First-principles data

* OH-terminated amorphous SiO₂ (4.1 OH nm⁻²), reaction O-H* + AlHMe2 → O-AlHMe* + CH4 (AlHMe2 = hydridodimethylaluminium) at a full inhibitor layer of (dimethylamino)trimethylsilane (bound by SiMe3(NMe2) + H* → SiC3H9* + C2H7N; 2.8 per nm²), less one molecule per cell,, simulation cell cross-section 1.45 nm²: r2SCAN+rVV10 (remark: not checked against measurements; one patch of a glass that a learned potential made; the slab has a lower form) transition-state energy (relative to the separated reactants) -0.35 eV, activation barrier (from the adsorbed state) 0.64 eV, shift of the transition-state energy by the inhibitor (inhibited less uninhibited surface, each at its best site) 0.68 eV, reaction energy (from the separated reactants to the adsorbed products) -2.66 eV, reaction energy (from the separated reactants to the separated products) -2.48 eV
* pristine W(110), tetrakis(dimethylamido)hafnium adsorbed on a full inhibitor layer of acetone (bound by acetone → C3H5O* + ½ H2; 4.7 per nm²), simulation cell cross-section 1.48 nm²: r2SCAN+rVV10 shortest distance from the molecule's Hf to an inhibitor's H 3.26 Å, height of the precursor's Hf above the undisturbed layer's top heavy atom 2.7 Å, net Bader charge of the adsorbed molecule 0.01 e
* pristine Cu(111), reaction CoCp(CO)2 → Co(CO)2* + C5H5* (CoCp(CO)2 = dicarbonyl(cyclopentadienyl)cobalt) at a full inhibitor layer of aniline (bound by aniline → C6H6N* + ½ H2; 5.4 per nm²), simulation cell cross-section 1.48 nm²: r2SCAN+rVV10 (remark: not checked against measurements; a surface atom is drawn up, over an unknown barrier; from a constrained structure, not a true saddle; its electronic state is in doubt) transition-state energy (relative to the separated reactants) 2.90 eV, activation barrier (from the adsorbed state) 3.32 eV, shift of the transition-state energy by the inhibitor (inhibited less uninhibited surface, each at its best site) 3.64 eV
* pristine Ru(0001), bis(ethylcyclopentadienyl)ruthenium adsorbed on a full inhibitor layer of imidazole (bound by imidazole → C3H3N2* + ½ H2; 4.4 per nm²), less one molecule per cell,, simulation cell cross-section 1.57 nm²: transition-state theory on r2SCAN+rVV10 (remark: not checked against measurements; with estimated vibrations) Arrhenius activation energy of molecular desorption (250 °C) 0.94 eV, log10 of the prefactor of molecular desorption in s⁻¹ (250 °C) 18.2, log10 of the rate constant of molecular desorption in s⁻¹ (150 °C) 7.0, log10 of the rate constant of molecular desorption in s⁻¹ (250 °C) 9.2, log10 of the rate constant of molecular desorption in s⁻¹ (350 °C) 10.6
* bare TiN(100) surface, reaction [C2H5S]* + Mo(CO)6 → [C2H5S]Mo(CO)5* + CO at a full inhibitor layer of ethanethiol (bound by EtSH → C2H5S* + ½ H2; 5.0 per nm²), less one molecule per cell,, simulation cell cross-section 1.78 nm²: optB88-vdW//r2SCAN+rVV10 (remark: not checked against measurements; other bonds change too) reaction energy (from the separated reactants to the adsorbed products) -0.04 eV, reaction energy (from the separated reactants to the separated products) -0.48 eV
* amorphous HfO₂ with a surface F density of 6.7 nm⁻², MoCl5 adsorbed on a full inhibitor layer of butanethiol (bound by BuSH + F* → C4H9S* + HF; 4.2 per nm²), simulation cell cross-section 1.19 nm²: r2SCAN+rVV10 (remark: not checked against measurements; one patch of a glass that a learned potential made; the slab has a lower form) molecular adsorption energy (negative if bound) -0.77 eV